- trigonal ordered MgS$_{0.875}$Se$_{0.125}$ (P3m1): DFT-PBE calculated band gap 2.63 eV
- ilmenite-type KO$_3$Sb: LAK calculated band gap 3.66 eV
- CuPt-ordered GaAlAs2 (R3m): HSE06@PBE calculated band gap 1.61 eV
- ε-NTa (P$\bar{6}$2m), (0001) plane strained biaxially by -3%: LDA (VWN) calculated band gap 0.00 eV [measured: unstrained NTa (ε, hexagonal, P-62m): band gap 0 eV (a metal, no gap)]